Calculated properties

| Compound | Symmetry | Functional | Remark | Result |
|---|---|---|---|---|
| MgAg2SiS4 | P-42m | DFT-PBEsol | - | hole eff. mass (directional harmonic avg.) 1.144 m_0; VRH shear modulus G 18.57 GPa; E_VRH 51.02 GPa; second-order elastic constant C11 83.98 GPa; second-order elastic constant C12 60.37 GPa |
| CsLi2P | Pmmn | DFT (r2SCAN) | doubtful | hole eff. mass (directional harmonic avg.) 0.568 m_0 |
| LaAlS2 | Pmn2_1 | AM05 | - | hole eff. mass (directional harmonic avg.) 0.762 m_0 |
| Sn3S5Se | R3 | vdW-DF2 | - | hole eff. mass (directional harmonic avg.) 0.823 m_0 |
| BaCa2S3 | Immm | DFT-PBEsol | - | hole eff. mass (directional harmonic avg.) 0.688 m_0; VRH shear modulus G 24.56 GPa; E_VRH 62.86 GPa; ν (Hill average) 0.280; longitudinal wave speed c_L in a polycrystal 4.958 km s⁻¹ |
| HgCd3S2Se2 | R3m | DFT (r2SCAN) | - | hole eff. mass (directional harmonic avg.) 0.189 m_0 |
| Lu4Te3SeS3 | C2 | DFT (r2SCAN) | - | hole eff. mass (directional harmonic avg.) 0.574 m_0 |
| AgCuCdGeSeS3 | P1 | DFT (r2SCAN) | - | hole eff. mass (directional harmonic avg.) 0.313 m_0; maximum zone-centre vibrational frequency of the computational cell 361.0 1/cm; energy relative to the composition-weighted average of AgCuCdGeSe4 and AgCuCdGeS4 in their I-4 forms 2.365 meV per atom |
| Be3CdSe2Te2 | C2 | TM | - | hole eff. mass (directional harmonic avg.) 0.353 m_0; energy relative to the composition-weighted average of Be2SeTe and Cd2SeTe in their I-42d forms 41.73 meV per atom |
| Hf2ZrS6 | Cm | DFT (r2SCAN) | - | hole eff. mass (directional harmonic avg.) 0.678 m_0; maximum zone-centre vibrational frequency of the computational cell 407.4 1/cm; energy relative to the composition-weighted average of ZrS2 and HfS2 in their C2/m forms 0.117 meV per atom |
| Mg2SnPbS2Se2 | Cm | DFT (r2SCAN) | - | hole eff. mass (directional harmonic avg.) 0.543 m_0; maximum zone-centre vibrational frequency of the computational cell 304.7 1/cm; energy relative to the composition-weighted average of MgPbSSe and MgSnSSe in their C2/m forms 0.810 meV per atom |
| K2AlInO4 | P2/m | r2SCAN+D3(BJ) | doubtful | hole eff. mass (directional harmonic avg.) 1.447 m_0 |